First-principles data

harmonic transition-state theory on r2SCAN+rVV10//rev-vdW-DF2 run on reaction Ru(cyclo[C(CHCH3)CHCHCHCH])(dmpd)* → Ru(dmpd)* + cyclo[C(CHCH3)CHCHCHCH]* on Ru(0001), dmpd: 2,4-dimethylpentadienyl (remark: the same calculation in rev-vdW-DF2 missed its lab check on barriers; an adsorbate's ring lies on the surface, and has nearly left its metal) finished: 200 °C forward rate constant, log10(k/s⁻¹) = 5.4, 300 °C forward rate constant, log10(k/s⁻¹) = 6.8, 400 °C forward rate constant, log10(k/s⁻¹) = 7.8
harmonic transition-state theory on rev-vdW-DF2 run on elementary step RhCl(CO)2* + H* → Rh(CO)2* + HCl* on Rh(100) (remark: this method missed its lab check on barriers; close to its periodic image, so may depend on the cell's size; the path's real top is probably higher; only an estimate, as no saddle converged; a reactant or product has no intact minimum) finished: log10 of the forward rate constant in s⁻¹ at 200 °C, per site at unit coverages = -2.2, log10 of the forward rate constant in s⁻¹ at 300 °C, per site at unit coverages = 0.7, log10 of the forward rate constant in s⁻¹ at 400 °C, per site at unit coverages = 2.8